Calculated properties

LaNi2Cu4 (space group I4/mmm) / DFT (r2SCAN) / unscreened plasma energy of free electrons 4.02 eV / least unscreened plasma energy over polarisations 3.26 eV / lowest plasmon 11.63 eV / plasmonic quality −ε1/ε2 at 633 nm 0.13 / sunlight absorbed by an opaque piece 39 % / daylight through a 10 nm film 27 %
GaNiLa2O6 (space group P21/c) / r2SCAN+U / energy above hull 27 meV/atom / density 7.14 g/cm³